Simulation summary

- Ge2S3 [#9]: r2SCAN+rVV10 total magnetic moment per atom 0.00 Bohr magnetons per atom
- Os2O3Cl2 [#47]: r2SCAN meta-GGA total magnetic moment per atom 0.00 Bohr magnetons per atom
- SrSiN2 [#166]: r2SCAN meta-GGA total magnetic moment per atom 0.00 Bohr magnetons per atom
- Pd6SiTe2 [#189]: DFT (PBE) total magnetic moment per atom 0.00 Bohr magnetons per atom
- PbPdRhSc [#216]: DFT (PBEsol) total magnetic moment per atom 0.00 Bohr magnetons per atom
- L12 Ni3Fe [#221]: DFT (PBE) total magnetic moment per atom 1.21 Bohr magnetons per atom; vs measured: saturation moment per atom 1.2 μB (Cu3Au type, ordered, approximate)
- Fe6SnGe [P4/mmm]: r2SCAN meta-GGA total magnetic moment per atom 1.97 Bohr magnetons per atom
- thallium hexafluorogermanate [#164]: HSE06 hybrid DFT total magnetic moment per atom 0.00 Bohr magnetons per atom